Simulation summary

PBEsol ΔSCF on r2SCAN+rVV10 geometries gives a surface Hf atom (bonded to 4 O, and to O of the adsorbate; 0.9 Å below the adsorbate-free surface's top heavy atom) beside intact adsorbed iPrOH on clean (001)-oriented monoclinic HfO2 surface (coverage 0.95 per nm²) (remark: its lab check passed, but had no case like this; the surface is metastable, as it has a lower form; at best metastable, as a reacted form is lower; a bond of the surface opens; less sure for a transition metal in a compound) a Hf 4f7/2 binding energy shift relative to the substrate peak of 0.27 eV.